Calculated properties

Compound, Space group, Theory, Real part ε_1 of the complex permittivity for 633 nm light, "Optical dielectric constant (imaginary part, 633 nm)"
La2Y2Pt3, I213, r2SCAN, -10, 17
Ir5Ga6, Immm, r2SCAN, 1.0, 25
hexagonal Ti₅Sb, No. 189, r2SCAN, 1.4, 27
monoclinic Ca₂PtCu, No. 11, r2SCAN, -2.2, 14
tetragonal Ca₂RhAuN, No. 123, r2SCAN, -3.7, 14
rhombohedral La₄ScTe₅, No. 166, r²SCAN+rVV10, 0.41, 3.7
orthorhombic Mg₈Ni₂In₃, No. 65, r2SCAN, -13, 24
Ca4MgIr, C2/c, r2SCAN, -7.7, 7.8
tetragonal LaNiAgGe₂, No. 119, r2SCAN, 4.6, 14
tetragonal Pt₉CuGa₂, No. 123, r2SCAN, 0.61, 36
monoclinic Nb₈C₃N₂, No. 12, r2SCAN, 4.7, 22
cubic PtGeBi, No. 198, r2SCAN, -2.6, 28
tetragonal Ca₂RuGaN, No. 123, r2SCAN, -11, 16
orthorhombic DyPtSi, No. 62, r2SCAN, 1.7, 15
tetragonal Pd₁₄InSb, No. 123, r2SCAN, -11, 19
orthorhombic Li₅Ca₇Sn₁₁, No. 63, r2SCAN, 7.7, 18